compound & case & method & remark & activation energy of the reaction from the adsorbed state, from the local Arrhenius slope at 250 °C [eV] & log10 of the rate constant from the adsorbed state in s⁻¹ at 250 °C & base-10 logarithm of the reactive sticking coefficient, 250 °C \\
\hline
a-SiO$_2$ with an OH site density of 4.1 sites/nm² & reaction O-H* + Hf(NO3)4 → O-Hf(NO3)3* + HNO3 at a full inhibitor layer of bis(dimethylamino)dimethylsilane (bound by SiMe2(NMe2)2 + H* → SiC4H12N* + C2H7N; 2.1 per nm²), in-plane cell area 1.45 nm², pressure of the gas 10 Pa & transition-state theory on optB88-vdW//r²SCAN+rVV10 & not checked against measurements; from a constrained structure, not a true saddle; one patch of a glass that a learned potential made; the slab has a lower form; with estimated vibrations & 0.79 & 3.9 & -7.6 \\